Computed values

Cu4Pt (#12) / DFT (PBEsol) (remark: doubtful: it relaxed to a cell whose proportions differ from the given one's by over 8%; without LO-TO splitting) / highest Γ-point phonon frequency: 229 cm⁻¹
K2MgZrS4 (P2/m) / Hartree-Fock (remark: without LO-TO splitting) / highest Γ-point phonon frequency: 340 cm⁻¹
LaTiBiO6 (P312) / MACE-MPA-0 (machine-learned potential) (remark: without LO-TO splitting) / highest Γ-point phonon frequency: 610 cm⁻¹
NaSr2LaSe4 (#10) / DFT (PBEsol) (remark: without LO-TO splitting) / highest Γ-point phonon frequency: 178 cm⁻¹